Computed values

When the (210) facet of tetragonal Ho$_{3}$Pt$_{2}$ [P4/mbm, No. 127] is calculated with r²SCAN, the electron work function is 3.0 eV.

We ran r2SCAN+rVV10 on Na12(CN2)5 [C2/m] and found that its bulk modulus B$_{0}$ is 33 GPa.

We ran r2SCAN+rVV10 on trigonal Na$_{2}$Mg$_{7}$ [P$\bar{3}$m1, No. 164] and found that its D$_{calc}$ is 1.63 g/cm^3, its ΔE vs. competing phases is 48 meV per atom, its E$_{coh}$ is 1.62 eV atom⁻¹ and its DOS(E$_{F}$) is 0.43 per eV per atom.

When tetragonal Sc$_{4}$Co$_{4}$Ge$_{7}$ [I4/mmm, No. 139] is calculated with r²SCAN, the formation energy is -0.6 eV atom⁻¹.

We ran RPBE on the (010) surface of MoGaAl [Cmcm] and found that its adsorption energy of atomic hydrogen at the GGA-RPBE level is 0.06 eV.

We ran r2SCAN+rVV10 on triclinic ReO$_{2}$(AsO$_{4}$) [P$\bar{1}$, No. 2] and found that its formation energy is -1.5 eV atom⁻¹.

When hexagonal TiTa$_{2}$Si$_{6}$ [P6$_{2}$22, No. 180] is calculated with r2SCAN+rVV10, the formation energy is -0.5 eV atom⁻¹.

We ran r²SCAN on rhombohedral Lu$_{17}$Al$_{15}$O$_{48}$ [R$\bar{3}$, No. 148] and found that its electron self-trapping energy is 0.38 eV, its electron polaron level below the CBM is 1.62 eV and its depth of the small electron polaron state localised on lutetium is 1.62 eV.

When orthorhombic Mg$_{3}$CdV$_{4}$F$_{16}$ [Cmm2, No. 35] is calculated with r2SCAN+U, the bulk modulus B$_{0}$ is 102 GPa.

We ran r2SCAN+rVV10 on orthorhombic Mo$_{3}$TeS$_{5}$ [Cmc2$_{1}$, No. 36] and found that its total magnetic moment per atom is 0.0 Bohr magnetons per atom.

When cubic Lu$_{2}$NiAl [Fm$\bar{3}$m, No. 225] is calculated with r²SCAN, the cell volume per atom is 20 Å3/atom.

We ran r²SCAN on orthorhombic Al$_{12}$Hf$_{35}$N$_{25}$ [Amm2, No. 38] and found that its D$_{calc}$ is 11.62 g/cm^3, its ΔE vs. competing phases is 91 meV per atom, its E$_{coh}$ is 6.75 eV atom⁻¹ and its DOS(E$_{F}$) is 0.24 per eV per atom.

We ran r2SCAN+rVV10 on trigonal Fe$_{2}$Ga$_{2}$S$_{5}$ [P$\bar{3}$m1, No. 164] and found that its D$_{calc}$ is 4.02 g/cm^3, its ΔE vs. competing phases is 51 meV per atom and its E$_{coh}$ is 4.13 eV atom⁻¹.

When K4Mo14N21 [R3] is calculated with r²SCAN, the formation energy is -0.5 eV atom⁻¹.

We ran r²SCAN on the (0001) facet of hexagonal Ba$_{3}$Ti$_{3}$O$_{6}$(BO$_{3}$)$_{2}$ [P$\bar{6}$2m, No. 189] and found that its surface energy is 0.8 J/m2.

We ran r²SCAN on orthorhombic ZrPdAs [Pmmn, No. 59] and found that its theoretical band gap is 0.0 eV.